1. F-decorated O vacancy near the interface of amorphous HfO2 on amorphous Al2O3, 0.9 Å into the amorphous Al2O3 from interface 1: HSE06 (remark: one site in one model; not checked against measurements) F binding energy relative to interstitial F 5.5 Å into a-Al2O3, positive if bound, EF at the CBM of a-HfO2 -0.97 eV